According to rVV10, Al7 Ni1 in Fm-3m has an electronic DOS in a window of about ±0.4 eV centered on the Fermi energy of 0.442 states/eV per atom.